With r2SCAN+rVV10//rev-vdW-DF2, we obtain for Al(C2H5)I2 on aluminum-terminated D0₂₃-structured ZrAl3(110) (remark: the same calculation in rev-vdW-DF2 missed its lab check; some starts fell apart, so it may be short-lived) an adsorption energy (negative if bound) of -2.28 eV and a formation energy (against Al(s), CH4(g), HI(g) and H2(g)) of -2.74 eV.
With r2SCAN+rVV10, we obtain for Zr(NEtMe)4 adsorbed on bare Ti(0001) (coverage 0.64 per nm², intact) (remark: this method missed its lab check; may include a change of the slab's magnetic state; the slab's magnetism is unchecked; the slab's magnetism is probably much exaggerated; at best metastable, as a reacted form is lower in r2SCAN+rVV10) an adsorption energy (negative if bound) of -3.21 eV.
Calculations on SiH3Cl on CH3O-covered, Si-terminated NbSi2(10-12) (CH3O coverage 7.8 nm⁻²) (slab cell with a surface area of 1.53 nm²) with optB88-vdW//rev-vdW-DF2 (remark: the same calculation in rev-vdW-DF2 missed its lab check on clean surfaces; the surface itself rearranges; an adsorbed state may be short-lived; it may split as it lands) yield an adsorption energy (negative if bound) of -0.33 eV.
Calculations on Ru(acac)2(CO)2 adsorbed on Ru(0001) precovered with 15.7 Zn per nm² (1.59 nm² cell, acac: acetylacetonate) with optB88-vdW//rev-vdW-DF2 (remark: the same calculation in rev-vdW-DF2 missed its lab check on clean surfaces) yield an adsorption energy (negative if bound) of -0.68 eV.
Calculations on RuCp2 adsorbed on Al-terminated RuAl(100) precovered with 6.2 CH3 per nm² (1.61 nm² cell) with r2SCAN+rVV10//rev-vdW-DF2 (remark: the same calculation in rev-vdW-DF2 missed its lab check on clean surfaces) yield an adsorption energy (negative if bound) of -0.83 eV and a change in adsorption energy from the clean surface (positive if weaker) of -0.24 eV.
With rev-vdW-DF2, we obtain for CH4/W2N(001) (clean surface, tetragonal β-Mo2N-type phase) (undissociated, 0.68 molecules/nm²) (remark: the same calculation in r2SCAN+rVV10 missed its lab check; the surface is metastable, as it has a lower form) an adsorption energy (negative if bound) of -0.19 eV.
Calculations on CH3CH2I adsorbed on Rh(111) precovered with 1.9 acac per nm² (1.57 nm² cell, acac: acetylacetonate) with RPBE//rev-vdW-DF2 (remark: the same calculation in rev-vdW-DF2 missed its lab check on clean surfaces) yield an adsorption energy (negative if bound) of 0.22 eV.
With RPBE//rev-vdW-DF2, we obtain for Al(CH3)F2(ads) on Ni2Al3(10-11) with Al termination (remark: the same calculation in rev-vdW-DF2 missed its lab check) an adsorption energy (negative if bound) of -1.76 eV and a formation energy (against Al(s), CH4(g), HF(g) and H2(g)) of -3.64 eV.
Calculations on the AlI3 adsorbate on the CoAl(110) slab with mixed Al–Co termination and a pre-existing Al adlayer of 14.3 atoms/nm² (slab cell with a surface area of 0.91 nm²) with optB88-vdW//rev-vdW-DF2 (remark: the same calculation in rev-vdW-DF2 missed its lab check on clean surfaces) yield an adsorption energy (negative if bound) of -2.79 eV.
Calculations on AlI3 adsorbed on Al-terminated Al3Ti(110) precovered with 10.0 Cl per nm² (slab cell with a surface area of 1.4 nm²) with RPBE//rev-vdW-DF2 (remark: the same calculation in rev-vdW-DF2 missed its lab check on clean surfaces; the surface itself rearranges; the layer has a lower arrangement that the search missed; may include a further rebuilding of the surface) yield an adsorption energy (negative if bound) of 0.21 eV.
Calculations on Ru(EtCp)2 adsorbed on bare Si0.5Ge0.5(100), with buckled dimers (p(2×2)) (coverage 0.82 per nm², intact) with HSE06-D3//r2SCAN+rVV10 (remark: the same calculation in r2SCAN+rVV10 missed its lab check; partly dissociated, with a bond stretched by over 18%; one random arrangement of the alloy) yield an adsorption energy (negative if bound) of -1.82 eV.
With rev-vdW-DF2//r2SCAN+rVV10, we obtain for PH3 adsorbed on β-Si3N4(10-10) with 4.5 NH2 and 4.5 NH per nm² (coverage 0.76 per nm², intact) (remark: not checked against measurements) an adsorption energy (negative if bound) of -0.31 eV.
Calculations on Pt(MeCp)Me3 adsorbed on Ge(100)-(2×1), with one OH and one H on each dimer, and every OH on the same side of the row (undissociated, 0.78 molecules/nm²) with rev-vdW-DF2//r2SCAN+rVV10 (remark: not checked against measurements) yield an adsorption energy (negative if bound) of -0.62 eV.
With rev-vdW-DF2, we obtain for HI(ads) on NiSi2(111) with Si termination and a precoverage of 15.6 Si/nm² (slab cell with a surface area of 1.15 nm²) (remark: this method missed its lab check on clean surfaces; an adsorbed state may be short-lived) an adsorption energy (negative if bound) of -0.24 eV and a change in adsorption energy from the clean surface (positive if weaker) of 0.04 eV.
With RPBE-D3//r2SCAN+rVV10, we obtain for SiMe2(NMe2)2 adsorbed on chlorinated monoclinic HfO2(-111), with 2.3 terminal Cl and 6.9 bridging Cl per nm² (undissociated, 0.76 molecules/nm²) (remark: not checked against measurements) an adsorption energy (negative if bound) of -0.54 eV.
Calculations on Sn(NMe2)4 adsorbed on a free monolayer of h-BN (coverage 0.74 per nm², intact) with HSE06-D3//r2SCAN+rVV10 (remark: not checked against measurements) yield an adsorption energy (negative if bound) of -0.71 eV.